DFT results

Within SevenNet-l3i5 (machine-learned potential), Nowotny–Juza LiZnAs (+1% [110] uniaxial strain) is found to have an elastic strain energy of 0.442 meV/atom and a uniaxial stress σ (positive in tension) of 0.798 GPa. Fe4CoNi [P2/m] was studied in GGA-PBEsol, where its mean atomic volume equals 11 Å³/atom. Ta$_2$RhPd [P4/mmm, tetragonal] was studied in GGA-PBEsol, where its orientation-averaged ρλ product equals 7.017 10⁻¹⁶ Ω m², its in-plane ρλ product equals 6.730 10⁻¹⁶ Ω m², its bulk resistivity × MFP, c direction equals 7.671 10⁻¹⁶ Ω m², its Voigt-Reuss-Hill Poisson ratio ν$_{VRH}$ equals 0.332, its speed of sound (longitudinal, polycrystalline) equals 4.895 km s⁻¹ and its transverse elastic wave velocity in the polycrystal equals 2.453 km s⁻¹. Within PBEsol+SOC, full-Heusler HfCo$_2$Sn is found to have a computed bandgap of 0.0 eV. Within GGA-PBEsol, Sr4OSe3 [R-3m] is found to have a K$_0$ of 51 GPa. Hf$_2$Ti$_3$NbN$_6$ [P$\bar{3}$m1, trigonal] was studied in HSE06, where its average DOS within approximately ±0.4 eV of the Fermi level equals 0.339 states/eV per atom. Within MS2, MoFe$_2$Al [Fm$\bar{3}$m, cubic] (remark: not the ground state) is found to have an average DOS within approximately ±0.2 eV of the Fermi level of 0.868 states/eV per atom, a Fermi-surface average of v$_F$ of 1.772 10⁵ m/s, a spin polarisation of the electronic states near the Fermi level of 89.76 % and a maximum local spin moment of 0.548 Bohr magnetons. Within r²SCAN, Y$_3$AlAs$_4$ [R3m, rhombohedral] is found to have a harmonic mean of the directional hole effective masses of 1.563 mₑ. Cd$_2$Al$_2$Se$_3$Te$_2$ [P$\bar{3}$m1, trigonal] was studied in LDA+U (remark: doubtful), where its harmonic mean of the directional hole effective masses equals 0.590 mₑ. Within GGA-PBEsol, Cu$_2$ScInS$_3$Te [P1, triclinic] is found to have a ΔH$_f$ of -0.7 eV per atom. BiNbO$_4$ [I4$_1$/a, tetragonal] was studied in HSE06, where its computed bandgap equals 4.1 eV. In experiments on BiNbO4 (phase not stated), the band gap is 3.5 eV. Within r²SCAN, Ru$_5$TiSi$_4$ [P4/mmm, tetragonal] is found to have an average DOS within approximately ±0.2 eV of the Fermi level of 0.221 states/eV per atom. Within PET-OMat-S (machine-learned potential), Mo$_2$WRu$_3$Ni$_6$ [C2/m, monoclinic] ((001) plane strained biaxially by -3.6%, remaining dimensions unchanged) (remark: without LO-TO splitting) is found to have a highest phonon wavenumber at q = 0 (without LO–TO splitting) of 305 cm⁻¹. Within GGA-PBEsol, TiSi2C3 [P3m1] is found to have a minimum optical phonon frequency ω$_{min}$ at the Γ point (imaginary modes negative) of 53.77 cm⁻¹. Within r²SCAN, Sr2Si3Al [P-6m2] (on the lattice of Sr2Ga3Al) is found to have a basal-plane resistivity due to electron-phonon scattering at room temperature of 44.30 uOhm cm, a 300 K lattice-scattering resistivity along c of 149.9 uOhm cm, a λ$_e$-ph of 0.985 and a 300 K electron mean free path of 3.413 nm. EuCoGe$_3$ [I4mm, tetragonal] was studied in N12, where its average DOS within approximately ±0.2 eV of the Fermi level equals 0.709 states/eV per atom, its spin polarisation of the electronic states near the Fermi level equals 52.66 % and its maximum local spin moment equals 6.513 Bohr magnetons. Ti$_6$AgGe [P$\bar{6}$m2, hexagonal] was studied in r²SCAN+SOC, where its ΔH$_f$ equals -0.2 eV per atom. Within SCAN, cubic Ni$_4$N (biaxially strained by +1.2% in the (001) plane) (remark: doubtful: the cells may be in different spin or electronic states, so their differences needn't come from the stated change) is found to have a magnetic moment per atom of 0.4 μ_B/atom. Within r²SCAN, FeGe$_2$ [I4/mcm, tetragonal] (biaxially strained by +0.8% in the (110) plane) is found to have a perpendicular strain ε$_⊥$ along the (110) normal of -0.172 %. Ba$_2$BeN$_2$ [I4/mmm, tetragonal] was studied in r²SCAN+D4 (remark: doubtful), where its average high-frequency dielectric constant equals 5.769 and its direction-averaged n(0) equals 2.402. PdGe$_2$ [Pnnm, orthorhombic] was studied in r²SCAN, where its computed bandgap equals 0.0 eV. Within HSE06, La$_4$Pd$_2$Zn$_2$BC [I4/mmm, tetragonal] is found to have a mean atomic volume of 23 Å³/atom. Au$_3$GaAlSb$_5$ [R3m, rhombohedral] was studied in r²SCAN+SOC (remark: doubtful: it includes the strain energy of another functional's geometry), where its ΔH$_f$ equals 0.0 eV per atom. Within GGA-PBEsol, In$_2$TaAsO$_8$ [Cmmm, orthorhombic] is found to have a harmonic mean of the directional hole effective masses of 1.887 mₑ, a G$_H$ of 82.39 GPa, a polycrystalline Young's modulus (Hill) of 215.7 GPa, a Voigt-Reuss-Hill Poisson ratio ν$_{VRH}$ of 0.309 and a speed of sound (longitudinal, polycrystalline) of 6.401 km s⁻¹. TaNb$_2$Co$_2$Mo [Cmmm, orthorhombic] was studied in MACE-MPA-0 (machine-learned potential), where its K$_0$ equals 203 GPa. Within rev-vdW-DF2, triclinic AlAsHgSeTe₃ [P1] (remark: without LO-TO splitting) is found to have a highest phonon wavenumber at q = 0 (without LO–TO splitting) of 364 cm⁻¹. Zn2SnSiAs4 [I-42m] (at 1.5 GPa) was studied in r²SCAN+SOC, where its mean atomic volume equals 23 Å³/atom. Cd2Zn2STe2Se [Pm] was studied in GGA-PBEsol, where its G$_H$ equals 19.44 GPa, its polycrystalline Young's modulus (Hill) equals 51.84 GPa, its highest Γ-point phonon frequency of the simulation cell equals 271.6 cm⁻¹, its energy relative to the composition-weighted average of Cd$_2$Zn$_2$STe$_3$ and Cd$_2$Zn$_2$SSe$_3$ in their Amm2 forms equals 14.19 meV/atom, its Voigt-Reuss-Hill Poisson ratio ν$_{VRH}$ equals 0.333 and its speed of sound (longitudinal, polycrystalline) equals 3.748 km s⁻¹. Within LDA, RbInGeBr$_6$ [P312, trigonal] is found to have a computed bandgap of 2.0 eV. Y2NBr3 [C2/m] was studied in GGA-PBEsol, where its transverse elastic wave velocity in the polycrystal equals 1.600 km s⁻¹ and its Debye temperature from elastic constants equals 178.0 K. Ca$_2$AuO$_2$Br [R$\bar{3}$m, rhombohedral] (biaxially strained by -3% in the (0001) plane) was studied in AM05, where its elastic strain energy equals 14.46 meV/atom and its average of the two in-plane principal stresses (tension taken as positive) equals -3.927 GPa. chalcopyrite BeSiN$_2$ [I$\bar{4}$2d, tetragonal] was studied in PBEsol+D3(BJ), where its computed E$_g$^dir equals 3.438 eV.